formula	symmetry	system	theory	remark	result	lab value
C₁₄H₂₆PdO₆	P1̄	-	DFT-HSE06	doubtful	mean electron effective mass 3.45 electron masses	-
RbAgC₂	P4/mmm	-	DFT-HSE06	-	elastic constant C33 247.1 GPa; elastic constant C44 1.97 GPa; Poisson's ratio (Hill average) 0.292	-
TaIr₃Al₂	P4/mmm	at a pressure of 20 GPa	DFT-r2SCAN	-	change in volume -6.254 %	-
SnSi₂O₆	C222	biaxial ε∥ = -1.2%, (001) plane	mBJ	-	mean electron effective mass 0.84 electron masses	-
Ir₃Co₁₃	Cmm2	-	BEEF-vdW	doubtful: it includes the strain energy of another functional's geometry	formation energy 0.1 eV per atom	-
Sc₃As₂Se	P3̄m1	lattice fixed to that of Sc₃As₂S	DFT-r2SCAN	-	density of states within about 0.2 eV of the Fermi level 0.269 states/eV per atom; shear modulus (Hill average) 67.39 GPa; Young's modulus (Hill average) 166.9 GPa; elastic constant C11 192.0 GPa; elastic constant C12 56.55 GPa; elastic constant C13 72.54 GPa	-
Zr₄RhCo	I422	-	vdW-DF-cx	-	density of states within about 0.2 eV of the Fermi level 1.267 states/eV per atom	-
Fe10InSn	C2/m	-	WC	-	net magnetic moment 1.9 μB per atom	-
Mg₈SeTe₇	Pmm2	uniaxial strain ε = +1.5% along [010]	SCAN	-	volume 33 Å³ per atom	-
Cr₃VAl₄	P4/mmm	-	PET-OMat-S (machine-learned potential)	-	formation energy 0.0 eV per atom	-
Zr₄V₅	I4/mmm	AFM stacking of FM (001) layers	DFT-PBEsol	-	density of states within about 0.4 eV of the Fermi level 1.531 states/eV per atom; energy relative to the ferromagnetic start -0.16 meV per V atom	-
VCrFe₄Pt₁₈	I4/mmm	biaxial ε∥ = -1.6%, (001) plane	DFT-PBEsol	not the ground state	density of states within about 0.4 eV of the Fermi level 1.095 states/eV per atom; spin polarisation near the Fermi level -13.21 %; largest spin moment on one atom 3.306 μB; energy relative to the unstrained cell 8.635 meV/atom; mean in-plane stress, positive in tension -6.140 GPa	-
PbSr4O5	C2/m	on the lattice of BaSr4O5	DFT-PBEsol	doubtful	hole mass (harmonic mean over directions) 3.639 m_e	-
Hf₂NbSn	Cmcm	-	DFT-HSE06	-	volume 21 Å³ per atom	-
V2WCr2	R-3m	-	DFT-PBEsol	-	theoretical band gap 0.0 eV	-
Ag₂ZnSiS₂Se₂	C2	-	PBEsol+D3(BJ)	-	theoretical band gap 0.7 eV	-
InPSTe₂	Imm2	-	DFT-PBEsol	-	volume 25 Å³ per atom	-
Pb2HgSe2Cl2	C2/m	-	DFT-HSE06	doubtful: it relaxed to a cell whose proportions differ from the given one's by over 8%	theoretical band gap 2.6 eV	-
Cs₆O₂ClBr	Cmmm	-	MACE-MPA-0 (machine-learned potential)	-	bulk modulus 17 GPa	-
copper(II) sulphide (CuS)	C2/m	-	DFT-PBEsol	-	formation energy -0.2 eV per atom	CuS (hexagonal, P63/mmc): formation enthalpy -53 kJ/mol
OCl₂	I4₁/amd	at a pressure of 1 GPa	rev-vdW-DF2	doubtful	hole mass (harmonic mean over directions) 1.642 m_e	-
ZrTiPd₂Si₂	R3m	-	r2SCAN-L	-	theoretical smallest direct gap 1.260 eV	-
BaSc2S4O12	P-1	-	DFT-r2SCAN	-	formation energy -2.3 eV per atom	-
SbB₄N₅	I4̄	lattice fixed to that of AlB₄N₅	GFN1-xTB (tight binding)	-	elastic constant C11 330.0 GPa; elastic constant C12 475.8 GPa; elastic constant C13 300.3 GPa; elastic constant C33 589.8 GPa; elastic constant C44 149.1 GPa	-